## spinel Y₂ZnS₄
DFT (r2SCAN) results
stiffness coefficient c11: 107 GPa
stiffness coefficient c12: 54.1 GPa
stiffness coefficient c44: 36.4 GPa

## rhombohedral ZnAl₄As₄Se (R3m)
GW (G0W0@r2SCAN) results
calculated Eg: 2.47 eV

## Sr2GaPaO6 (P21/c)
DFT (r2SCAN) results
number of electrons in occupied 4s states per Ga atom: 0.6
VBM-referenced center of mass of the occupied Ga 4s partial DOS: -5.61 eV
number of electrons in occupied 4p states per Ga atom: 0.8
VBM-referenced center of mass of the occupied Ga 4p partial DOS: -3.37 eV
number of electrons in occupied 6d states per Pa atom: 1.8
VBM-referenced center of mass of the occupied Pa 6d partial DOS: -2.86 eV

## skutterudite iridium triantimonide
DFT (r2SCAN) results
me* (DOS): 0.43 m_0
300 K effective density of conduction-band states NC: 7e+18 cm⁻³
ΔE to next CB: 0.00 eV
hole effective mass mh*: 0.068 m_0
effective hole mass for density of states calculations: 0.058 m_0
valence-band effective DOS at 300 K: 3.5e+17 cm⁻³
measured: hole mass 0.17 m_e

## orthorhombic Mg₂Ag₄Ga₅ (Immm)
DFT (r2SCAN) results
orbital-resolved DOS at EF for Ag 4d (eV⁻¹ per Ag atom): 0.061
orbital-resolved DOS at EF for Ga 4s (eV⁻¹ per Ga atom): 0.094
orbital-resolved DOS at EF for Ga 4p (eV⁻¹ per Ga atom): 0.44

## tetragonal LaFe₂SiB (I4mm)
DFT (r2SCAN) results
shortest Fe–B distance: 2.03 Å
shortest Fe–Si distance: 2.32 Å
shortest La–Si distance: 3.11 Å

## hexagonal ScPt₂Ge (P6₃/mmc)
DFT (r2SCAN) results
number of electrons in occupied 3d states per Sc atom: 1.7
centroid of the occupied Sc 3d PDOS (EF = 0): -2.54 eV
number of electrons in occupied 5d states per Pt atom: 9.0
centroid of the occupied Pt 5d PDOS (EF = 0): -3.77 eV
number of electrons in occupied 4s states per Ge atom: 1.5
centroid of the occupied Ge 4s PDOS (EF = 0): -9.43 eV

## trigonal CsHg(SO₄)₂ (P-3)
hybrid DFT (HSE06) results
calculated band gap in one spin channel: 5.23 eV

## monoclinic RbLiSnSe₂ (C2/m)
r2SCAN+rVV10 results
unsigned quadrupole coupling constant (QCC) of Li: 0.038 MHz
frequency of the uppermost Li NQR line: 0.019 MHz
principal component of the electric field gradient at the tin site: -12.4 ×10²¹ V/m²
(Vxx − Vyy)/Vzz at the Sn site: 0.34

## cubic AgNi₄Se₈ (F-43m)
DFT (r2SCAN) results
shortest Ni–Se distance: 2.39 Å
shortest Ag–Se distance: 2.50 Å

## CsGdZnO3 (Cmcm)
r2SCAN shifted to the HSE06 gap results
photon energy at which the direct absorption coefficient reaches 1 μm⁻¹: 4.59 eV
calculated absorption onset relative to the band gap: 0.21 eV
photon energy at which the direct absorption coefficient reaches 10 μm⁻¹: 5.75 eV
coefficient of direct absorption for 589 nm light: 0.00 per μm
ideal solar cell efficiency for a 0.5 μm thick absorber with direct absorption only: 0.0 %

## tetragonal ZnGaAl₆ (P4/mmm)
DFT (r2SCAN) results
orbital-resolved DOS at EF for Zn 3d (eV⁻¹ per Zn atom): 0.017
orbital-resolved DOS at EF for Ga 4s (eV⁻¹ per Ga atom): 0.093
orbital-resolved DOS at EF for Ga 4p (eV⁻¹ per Ga atom): 0.23
orbital-resolved DOS at EF for Al 3p (eV⁻¹ per Al atom): 0.22

## tetragonal LaNiPdSi₂ (I-4m2)
DFT (r2SCAN) results
ρ × λ (worst axis): 13.4 ×10⁻¹⁶ Ω m²

## tetragonal La₂Ni₂Zn (P4/mbm)
DFT (r2SCAN) results
orbital-resolved DOS at EF for La 5d (eV⁻¹ per La atom): 0.78
orbital-resolved DOS at EF for La 4f (eV⁻¹ per La atom): 0.089
orbital-resolved DOS at EF for Ni 3d (eV⁻¹ per Ni atom): 0.31
orbital-resolved DOS at EF for Zn 3d (eV⁻¹ per Zn atom): 0.007

## orthorhombic BaMnS₃ (Pnma)
DFT (r2SCAN) results
shortest Mn–S distance: 2.33 Å
shortest Ba–S distance: 3.19 Å

## monoclinic RbNa₃WO₅ (C2/m)
hybrid DFT (HSE06) results
calculated Eg: 5.34 eV

## tetragonal Ti₅TaCo₄ (P4/mmm)
DFT (r2SCAN) results
shortest Ti–Co distance: 2.58 Å
shortest Ti–Ta distance: 2.88 Å

## monoclinic RbLiOs₂O₈ (C2/m)
DFT (r2SCAN) results
m*h (8° off [101]): 29 m_0
hole eff. mass (b direction): 30 m_0

## trigonal RbUV₂O₈ (P-3m1)
r2SCAN+U results
shortest V–O distance: 1.61 Å
shortest U–O distance: 2.14 Å
shortest Rb–O distance: 3.10 Å

## Sc3Mg2Rh (Cmmm)
DFT (r2SCAN) results
plasma frequency: 2.62 eV
Fermi-surface rms average of vF: 3.01 ×10⁵ m/s
bulk resistivity × electron mean free path: 23.6 ×10⁻¹⁶ Ω m²
plasma frequency along the direction where it is lowest: 2.32 eV
maximum Drude plasma frequency: 2.79 eV
best-axis ρλ: 20.6 ×10⁻¹⁶ Ω m²

## cubic Ac₂Pu₂O₇ (Fd-3m)
hybrid DFT (HSE06) results
calculated min. direct gap: 3.11 eV

## NpHCl5 (C2/c)
r2SCAN+rVV10 results
enthalpy of formation: -1.69 eV/atom

## tetragonal CuMnTaO₆ (P4₂nm)
r2SCAN+U results
CBM effective mass: 11.00 m_0

## triclinic FeCo₇Ir₂ (P-1)
DFT (r2SCAN) results
N(EF) including spin-orbit coupling: 0.68 per eV per atom
E_coh (SOC): 4.98 eV/atom

## cubic Rb₂TaBr₆ (Fm-3m)
r2SCAN+rVV10 shifted to the HSE06 gap results
coefficient of direct absorption for 589 nm light: 0.00 per μm
ideal solar cell efficiency for a 0.5 μm thick absorber with direct absorption only: 9.6 %

## Hf3Ni4Bi4 (I-42m)
DFT (r2SCAN) results
shear modulus G: 59.8 GPa
Young's modulus of elasticity: 151 GPa
Poisson's ratio ν: 0.27
density: 11.5 g/cc
K: 108 GPa
universal anisotropic index: 0.02

## monoclinic CoAuTe₄ (C2/m)
r2SCAN+rVV10 results
plasma frequency: 3.81 eV
Fermi-surface rms average of vF: 6.20 ×10⁵ m/s
bulk resistivity × electron mean free path: 23.4 ×10⁻¹⁶ Ω m²
plasma frequency along the direction where it is lowest: 2.08 eV
maximum Drude plasma frequency: 4.49 eV
best-axis ρλ: 17.8 ×10⁻¹⁶ Ω m²

## trigonal IrPd₇Pt₄ (P-3m1)
DFT (r2SCAN) results
mean Bader basin volume V_Bader of Ir: 15.3 Å³
mean Bader basin volume V_Bader of Pd: 14.3 Å³
mean Bader basin volume V_Bader of Pt: 16.0 Å³

## tetragonal MgCrRh₆ (P4/mmm)
DFT (r2SCAN) results
stiffness coefficient c11: 310 GPa
stiffness coefficient c12: 169 GPa
stiffness coefficient c13: 167 GPa
stiffness coefficient c33: 303 GPa
stiffness coefficient c44: 138 GPa
stiffness coefficient c66: 151 GPa

## tetragonal UTcNi₂ (P4/mmm)
DFT (r2SCAN) results
volume: 14.2 Å^3/atom

## Zr2Ni2Cu2GaAl (P-4m2)
DFT (r2SCAN) results
ρ × λ (worst axis): 18.4 ×10⁻¹⁶ Ω m²

## hexagonal LaNi₂Zn₃ (P6/mmm)
DFT (r2SCAN) results
principal component of the electric field gradient at the lanthanum site: 17.6 ×10²¹ V/m²
(Vxx − Vyy)/Vzz at the La site: 0.00
unsigned quadrupole coupling constant (QCC) of La: 87.8 MHz
frequency of the uppermost La NQR line: 18.8 MHz
principal component of the electric field gradient at the nickel site: 2.48 ×10²¹ V/m²
(Vxx − Vyy)/Vzz at the Ni site: 0.00